LAK on r2SCAN geometries gives an O atom (bonded to 2 In and 2 Ga; 2.76 Å from the defect) at an O vacancy (charge 0; the missing O was bonded to 1 In, 1 Ga and 1 Zn; nearest metals Ga at 1.8 Å, In at 2.1 Å, Zn at 2.4 Å, Ga at 2.8 Å and Ga at 3.2 Å) in amorphous InGaZnO4 (remark: such values missed their lab check; a learned potential made the glass; it may ionize in a larger cell) a quadrupole coupling C_Q of ¹⁷O of 2.60 MHz.